DFT results

Within r2SCAN meta-GGA, Nb on Ga's site in wurtzite GaN (space group P63mc) (net spin 1 μB at charge +1 and 2 μB at charge 0) (remark: one charge would lose its carrier to a band; from an extrapolated curve; such barriers missed their lab check, and real ones can be far lower) is found to have a Marcus capture barrier (electron capture at charge +1) of 0.22 eV, a classical capture barrier from the configuration-coordinate curves (hole capture at charge 0) of 1.50 eV and a Marcus capture barrier (hole capture at charge 0) of 1.79 eV.
The (Vac_C–Cl_C) defect complex in 4H-SiC (space group P6_3mc, no. 186) (both on k sites of C, spin moment 0 μB in charge state +3 and 1 μB in charge state +2, metastable in charge state +3) was studied in r2SCAN meta-GGA (remark: such barriers missed their lab check, and real ones can be far lower), where its Marcus capture barrier (electron capture at charge +3) equals 1.00 eV, its classical capture barrier from the configuration-coordinate curves (hole capture at charge +2) equals 0.00 eV and its Marcus capture barrier (hole capture at charge +2) equals 0.00 eV.
Within HISS, Sc_i in c-Si (net spin moment: 1 μB for charge +2, 2 μB for charge +1) (remark: the spin is unsure; such barriers missed their lab check, and real ones can be far lower) is found to have a Marcus capture barrier (electron capture at charge +2) of 1.23 eV and a Marcus capture barrier (hole capture at charge +1) of 1.92 eV.
Sr on Hf's site next to interstitial H in monoclinic HfO2 (space group P21/c) (net spin 1 μB at charge -2 and 0 μB at charge -3) was studied in r2SCAN meta-GGA (remark: one charge is never the lowest (negative U); the pair isn't bound at some charges; one vibration describes it poorly; the host also self-traps holes; such barriers missed their lab check, and real ones can be far lower), where its Marcus capture barrier (hole capture at charge -3) equals 0.01 eV.